DFT results

According to PBEsol, vacancy-ordered double perovskite PdRb2Br6 (Fm-3m) has a volumetric mass density of 4.577 g/cm³, an average distance from each atom to its closest neighbor of 2.732 angstrom, a unit cell dimension a of 10.32 angstrom and an average distance from the Pd site to its 6 nearest neighbors of 2.470 angstrom. Measurements on PdRb2Br6 (Fm-3m) find a = 10.25 Å (K2PtCl6 type).

At the PBEsol level, trigonal NbWCSi (P3m1) shows a volumetric mass density of 10.12 g/cm³, an average distance from each atom to its closest neighbor of 2.299 angstrom, a unit cell dimension a of 2.972 angstrom, a lattice constant c of 6.795 angstrom and an average distance from the Nb site to its 3 nearest neighbors of 2.263 angstrom.